DFT results

Task: estimate the optB86b-vdW on r2SCAN geometries result for Na migration by the vacancy mechanism in ZrSi2 (space group Cmcm) (on Si's site, paired with a vacancy of Si, axes c < a < b) (remark: not checked against measurements).
Answer: solute-vacancy binding energy (positive if they attract) -0.07 eV

Task: estimate the r2SCAN result for osmium diffusing by the vacancy mechanism in NbN (space group P-6m2, No. 187) (Nb-site substitutional–vacancy pair, vacancy also on the Nb site) (remark: not checked against measurements).
Answer: solute-vacancy binding energy (positive if they attract) 1.34 eV

Task: estimate the optB86b-vdW on r2SCAN geometries result for Na migration by the vacancy mechanism in RuSi (space group Pm-3m) (on Ru's site, paired with a vacancy of Ru) (remark: not checked against measurements).
Answer: solute-vacancy binding energy (positive if they attract) 0.20 eV

Q: What does RPBE on r2SCAN geometries give for nickel diffusing by the vacancy mechanism in AlTi2C (space group P63/mmc, No. 194) (Al-site substitutional–vacancy pair, vacancy also on the Al site) (remark: not checked against measurements)?
A: The solute-vacancy binding energy (positive if they attract) is 0.17 eV.

Task: estimate the r2SCAN result for scandium diffusing by the vacancy mechanism in Ni3Si (space group Pm-3m, No. 221) (Sc substituting for Ni together with an Ni vacancy as the initial state, whose lowest-energy solute-vacancy complex places Sc on an Si site) (remark: not checked against measurements; the host rearranges differently round the pair and the lone vacancy).
Answer: solute-vacancy binding energy (positive if they attract) 0.66 eV

Q: What does optB86b-vdW on r2SCAN geometries give for osmium diffusing by the vacancy mechanism in TiRu (space group Pm-3m, No. 221) (Ru-site substitutional–vacancy pair, vacancy also on the Ru site) (remark: not checked against measurements)?
A: The solute-vacancy binding energy (positive if they attract) is 0.05 eV.

Task: estimate the optB86b-vdW on r2SCAN geometries result for germanium diffusing by the vacancy mechanism in Al3Ru2 (space group I4/mmm, No. 139) (Al-site substitutional–vacancy pair, vacancy also on the Al site) (remark: not checked against measurements).
Answer: solute-vacancy binding energy (positive if they attract) 0.15 eV

Q: What does optB86b-vdW on r2SCAN geometries give for tantalum diffusing by the vacancy mechanism in Ti3SiC2 (space group P63/mmc, No. 194) (Ta substituting for Si together with an Si vacancy as the initial state, whose lowest-energy solute-vacancy complex places Ta on an Ti site) (remark: not checked against measurements; the host rearranges differently round the pair and the lone vacancy)?
A: The solute-vacancy binding energy (positive if they attract) is 0.02 eV.